DFT results

vdW-DF3-opt2 gives a neutral Ta-site vacancy (site 2 of 3) in Ta3NbC (P-1, #2) (30-atom cell) a DOS within ~0.4 eV of EF of 0.738 states/eV per atom.

GGA-PBEsol predicts that MnRu2RhGa2 (C2/m, #12) (remark: not the ground state) has a DOS within ~0.4 eV of EF of 0.560 states/eV per atom, an electron spin polarization in an energy window around EF of 32.51 %, a maximum local spin moment of 2.897 μB and an enthalpy of mixing ΔH_mix from the Cmmm end members MnRh3Ga2 and MnRu3Ga2 of -5.413 meV/atom.

r²SCAN predicts that neutral interstitial C in Ta3Ge2 (P4/mbm, #127) (30-atom cell) has a DOS within ~0.4 eV of EF of 0.498 states/eV per atom.

DFT-LDA predicts that Sb substituting for Se in 2H-TaSe2 (P63/mmc) (25% Sb) has a DOS within ~0.4 eV of EF of 0.577 states/eV per atom.

GGA-PBEsol gives a Pd-for-Cr substitution in Cr2AlC MAX phase (P63/mmc, #194) (1 in 16) a DOS within ~0.4 eV of EF of 0.767 states/eV per atom, an electron spin polarization in an energy window around EF of 2.97 %, a M_tot per cell of 1.834 μB and a maximum local spin moment of 0.611 μB.

HSE06+D3(BJ) gives TaSn2S2Se4 (P3m1) a DOS within ~0.4 eV of EF of 0.196 states/eV per atom.

r²SCAN gives a Ge-for-Si substitution in NbNiSi (P4/nmm, #129) (1 in 8) a DOS within ~0.4 eV of EF of 0.667 states/eV per atom.

DFT-LDA gives a neutral C-site vacancy in Si5C (Cmc21, #36) (60-atom cell) a DOS within ~0.4 eV of EF of 0.085 states/eV per atom.